Simulation summary

Crystal  Theory  Remark  Result
cyclo[C(CHC)CCHCHCCH(O)] adsorbed on Ru(10-15)  rev-vdW-DF2  this method missed its lab check  formation energy (against CH4(g), H2O(g) and H2(g)) 8.03 eV
the reaction CH3C(CH2)NH2* → CH3C(CH)NH2* + H* on Si-terminated CoSi2(111)  harmonic transition-state theory on r2SCAN+rVV10//rev-vdW-DF2  the same calculation in rev-vdW-DF2 missed its lab check on barriers  log10 of the forward rate constant in s⁻¹ (200 °C) 8.3; log10 of the forward rate constant in s⁻¹ (300 °C) 9.1; log10 of the forward rate constant in s⁻¹ (400 °C) 9.7; log10 of the backward rate constant in s⁻¹ (300 °C, per site at unit coverages) 6.2; log10 of the reaction probability per collision from the gas (300 °C) 0.0